Crystal, Symmetry, System, Functional, Remark, Result
reaction 4/3 Al(C2H5)3(g) + NiCp(NO)(g) → NiAl(s) + 1/3 AlCp(g) + 2/3 CpH(g) + 4 C2H4(g) + 5/3 H2(g) + NO(g), -, -, optB88-vdW//rev-vdW-DF2, "this method missed its lab check, putting depositions too far uphill", electronic reaction energy 3.50 eV; reaction free energy with each gas at 1 bar (200 °C) -0.46 eV; reaction free energy with each gas at 1 bar (300 °C) -1.16 eV; reaction free energy with each gas at 1 bar (400 °C) -1.86 eV
hafnium monosilicide, Pnma, 0.2 atomic percent excess silicon, RPBE + dilute-defect thermodynamics, the same calculation in r2SCAN missed its lab check on diffusion in compounds, "effective activation energy at 300 °C of diffusion by the Si vacancy, formation plus migration (along a) 6.70 eV; effective activation energy at 300 °C of diffusion by the Hf antisite-vacancy pair, formation plus migration (along a) 13.18 eV; effective activation energy at 300 °C of diffusion by the Si interstitial, formation plus migration (along a) 3.95 eV"
an SnS-type monolayer of SnS, -, "at -1% biaxial strain, in a form with no polar shift, on the polar form's lattice", r2SCAN+rVV10, not checked against measurements, energy relative to the polar form 99.65 meV per 4-atom cell
Ru(0001) (clean surface), -, "F atom (bonded to 3 Ru of the surface; one of 3 alike) of the adsorbed product of the step WF4* → WF3* + F* (earlier: WF6 dissociates at its bond to F, then the fragment gives F to the face), at a coverage of 0.99/nm²", r2SCAN+rVV10, the product may have lower forms, shortest bond length F-Ru (to the surface) 2.21 Å; longest bond length F-Ru (to the surface) 2.25 Å; height above the adsorbate-free surface's top heavy atom 1.6 Å
monoclinic (P21/c) HfO2 with Ba on 3.12% of the cation sites and compensating vacancies on 1.56% of the O sites, -, "clamped to the polar phase's (001) plane at -1% biaxial strain, in its own lowest orientation, one quasi-random Hf31BaO63 cell", HSE06 on r2SCAN+rVV10 geometries, not checked against measurements, highest filled level relative to the polar Pca21 film's (aligned at the anions) -0.05 eV; lowest empty level relative to the polar Pca21 film's (aligned at the anions) 0.04 eV
interstitial C at the asymmetric 35.4° grain boundary (1 -4 1)/(-11 -4 5) (Σ27) in bcc Mo, -, "site ranked 2 of 67 from the most stable by a learned potential, 0.79 solute atoms per nm²", r2SCAN meta-GGA, the solute changed the boundary's structure, shortest C-Mo distance 2.10 Å; Bader charge of the C solute -1.51 e; Voronoi volume of the C solute 10.6 Å³
gas-phase reaction OCHNCO → NHCO + CO, -, -, CCSD(T)//PBE0-D3(BJ), not checked against measurements, reaction enthalpy at 298 K -12.6 kJ/mol
IGZO, P2/m, "Au_{Ga}, Ga and Zn ordered in rows, charge +1, spin 1/2, about Cs symmetry, nucleus: In with 6 O at 2.13 to 2.23 Å, 4.85 Å from the atom with the most spin, mean of 2 alike", PBEsol on HSE06 geometries, the isotropic part lacks core polarization, isotropic ¹¹⁵In hyperfine coupling a -6.15 MHz; axial ¹¹⁵In hyperfine coupling b (A∥ = a + 2b) 0.33 MHz
B_Si substitutional defect at the (011) twin boundary in C54-type TiSi₂, -, "one solute per 1.13 nm² of boundary, lattice parameters ordered a < b < c", DFT (PBEsol), not checked against measurements, segregation energy from a substitutional site in bulk TiSi2 (negative if bound) (most stable site) -0.54 eV
α-cristobalite SiO₂(101) slab terminated by 4.9 single Si–OH groups per nm² of surface, -, "etch step (*O)Si(CH3)3 + HF(g) → *OH + SiF(CH3)3(g) (HF breaking the last Si-O back bond), 1.63 nm² supercell", transition-state theory on HSE06-D3(BJ)//r2SCAN+rVV10, r2SCAN+rVV10 missed its lab check on barriers; a lower path may exist, "log10 of the rate of crossing the barrier in s⁻¹ (from the gas at 1 Torr, per free site, 25 °C) -13.9; log10 of the rate of crossing the barrier in s⁻¹ (from the gas at 1 Torr, per free site, 250 °C) -7.0; log10 of the rate of crossing the barrier in s⁻¹ (from the gas at 1 Torr, per free site, 600 °C) -3.3; log10 of the rate constant of crossing the barrier in s⁻¹ (from the adsorbed state, 25 °C) -13.5; log10 of the rate constant of crossing the barrier in s⁻¹ (from the adsorbed state, 250 °C) -2.1; log10 of the rate constant of crossing the barrier in s⁻¹ (from the adsorbed state, 600 °C) 4.0"
Na atom occupying an Ta site in amorphous TaC, -, unweighted average over sites, r2SCAN meta-GGA, a learned potential made the glass, Bader charge of Na 0.80 e; Bader volume of Na 7.0 Å³; magnetic moment of Na 0.0 μB; distance from Na to its nearest atom 2.35 Å
"Ga–W pair (neutral atoms, isolated)", -, lowest electronic state identified, scalar-relativistic r2SCAN, -, highest occupied orbital energy (2.4 Å apart) -4.17 eV